## RhCo(100) surface (No. 59), thickness t = 6.5 Å
DFT (r2SCAN) results
average DOS within approximately ±0.2 eV of the Fermi level: 0.836 states/eV per atom
spin polarisation of the electronic states near the Fermi level: -35.12 %
largest local magnetic moment (spin contribution): 2.182 μB